Calculated properties

formula	case	method	remark	change in the anion's energy on relaxing from the neutral's geometry [eV]
gaseous CoI	name: cobalt monoiodide	ωB97M-V//ωB97X-D3(BJ)	a ground state's spin is unsure	-0.11
gaseous Si(O)H2	name: dihydridooxosilicon	ωB97M-V//ωB97X-D3(BJ)	-	-0.42
gaseous NiCp	name: (cyclopentadienyl)nickel	ωB97M-V//ωB97X-D3(BJ)	a ground state's spin is unsure	-0.05
gaseous CrO(OH)	name: hydroxooxochromium	ωB97M-V//ωB97X-D3(BJ)	-	-0.25
gaseous Ni(EtCp)(OH)	name: (ethylcyclopentadienyl)(hydroxo)nickel	ωB97M-V//ωB97X-D3(BJ)	-	-0.31
gaseous TiCl3(StBu)	name: (tert-butanethiolato)trichlorotitanium	ωB97M-V//ωB97X-D3(BJ)	-	-0.45
gaseous MnI2	name: manganese diiodide	ωB97M-V//ωB97X-D3(BJ)	-	-0.02
gaseous TiCpF	name: (cyclopentadienyl)fluorotitanium	ωB97M-V//ωB97X-D3(BJ)	a ground state's spin is unsure	-0.02
gaseous Ru(OMe)	name: methoxoruthenium	ωB97M-V//ωB97X-D3(BJ)	a ground state's spin is unsure; not a one-electron transition, so may not be a spectrum's first strong band	-0.17
gaseous Ir(N2)	name: (dinitrogen)iridium	ωB97M-V//ωB97X-D3(BJ)	a ground state's spin is unsure; spin-contaminated	-0.09
gaseous Co(EtCp)H	name: (ethylcyclopentadienyl)hydridocobalt	ωB97M-V//ωB97X-D3(BJ)	-	-0.12
gaseous SnH(NMe2)2	name: bis(dimethylamido)hydridotin	ωB97M-V//ωB97X-D3(BJ)	-	-0.64
gaseous V(NH2)2	name: diamidovanadium	ωB97M-V//ωB97X-D3(BJ)	a ground state's spin is unsure; spin-contaminated; the ion may have a lower form	0.05
gaseous CoH2	name: cobalt dihydride	ωB97M-V//ωB97X-D3(BJ)	-	0.00
gaseous Ta(OEt)2	name: diethoxotantalum	ωB97M-V//ωB97X-D3(BJ)	a ground state's spin is unsure	-0.07
gaseous FeBr(CO)3	name: bromotricarbonyliron	ωB97M-V//ωB97X-D3(BJ)	a ground state's spin is unsure; spin-contaminated	-1.19
gaseous GeOCl	name: chlorooxogermanium	ωB97M-V//ωB97X-D3(BJ)	-	-0.43
gaseous WOBr	name: bromooxotungsten	ωB97M-V//ωB97X-D3(BJ)	a ground state's spin is unsure	-0.10
gaseous ZrCp(NH2)	name: amido(cyclopentadienyl)zirconium	ωB97M-V//ωB97X-D3(BJ)	a ground state's spin is unsure	-0.22
gaseous CoBr2	name: cobalt dibromide	ωB97M-V//ωB97X-D3(BJ)	-	-0.05
gaseous MoCl3Br2	name: dibromotrichloromolybdenum	ωB97M-V//ωB97X-D3(BJ)	-	-0.55
gaseous Zr(OH)2	name: dihydroxozirconium	ωB97M-V//ωB97X-D3(BJ)	a ground state's spin is unsure	-0.07
gaseous MoCl	name: molybdenum monochloride	ωB97M-V//ωB97X-D3(BJ)	a ground state's spin is unsure	-0.19
gaseous FeI(CO)	name: carbonyliodoiron	ωB97M-V//ωB97X-D3(BJ)	spin-contaminated	-0.21
gaseous RuOF2	name: difluorooxoruthenium	ωB97M-V//ωB97X-D3(BJ)	-	-0.42
gaseous Pd(hfac)	name: (hexafluoroacetylacetonato)palladium	ωB97M-V//ωB97X-D3(BJ)	-	-0.34
gaseous TaF4(NHtBu)	name: (tert-butylamido)tetrafluorotantalum	ωB97M-V//ωB97X-D3(BJ)	-	-0.47
gaseous Ir(PF3)	name: (trifluorophosphine)iridium	ωB97M-V//ωB97X-D3(BJ)	a ground state's spin is unsure	-0.20
gaseous Cu(NMe2)	name: (dimethylamido)copper	ωB97M-V//ωB97X-D3(BJ)	-	-0.05
gaseous Mo(EtCp)(CO)2	name: dicarbonyl(ethylcyclopentadienyl)molybdenum	ωB97M-V//ωB97X-D3(BJ)	-	-0.21
gaseous W(CO)2(NO)	name: dicarbonyl(nitrosyl)tungsten	ωB97M-V//ωB97X-D3(BJ)	a ground state's spin is unsure; spin-contaminated	-0.10
gaseous RuH(CO)	name: carbonylhydridoruthenium	ωB97M-V//ωB97X-D3(BJ)	a ground state's spin is unsure; spin-contaminated	-0.31